r²SCAN+SOC gives a neutral Pd vacancy in Rh2Pd [P-3m1] (27-atom cell, Pd-rich) (remark: doubtful: it includes the strain energy of another functional's geometry) a formation energy of 1.3 eV.

SevenNet-l3i5 (machine-learned potential) gives a neutral F interstitial in Bi2Sb2Se3Te3 [C2/m] (30-atom cell, from the pure elements) (remark: doubtful: it includes the strain energy of another functional's geometry) a formation energy of -2.1 eV.

r²SCAN gives a neutral magnesium interstitial in Mg2OS [Pmmn] (relative to the pure elements, supercell of 32 atoms) a formation energy of 6.2 eV.

PBEsol gives a neutral Ba vacancy in Ba3Fe3Si2TaO14 [P321] (46-atom cell, from the pure elements) (remark: not the ground state; doubtful: the cell isn't fully relaxed) a formation energy of 7.8 eV.

LDA gives a neutral oxygen interstitial in Sr3Ta4O12 [Im-3] (relative to the pure elements, supercell of 38 atoms) (remark: doubtful: it includes the strain energy of another functional's geometry) a formation energy of -2.4 eV.

r²SCAN+D3(BJ) gives a neutral In vacancy in SrCa2In2Ge [Cmcm] (36-atom cell, from the pure elements) a formation energy of 1.6 eV.

WC gives a neutral Nb interstitial in Nb2AuC [R-3m] (28-atom cell, from the pure elements) (remark: doubtful: it includes the strain energy of another functional's geometry) a formation energy of 2.0 eV.

r²SCAN+SOC gives a neutral missing palladium atom (site 2 of 3) in HfPd5In4 [P4/mmm] (relative to the pure elements, supercell of 40 atoms) (remark: doubtful: it includes the strain energy of another functional's geometry) a formation energy of 1.6 eV.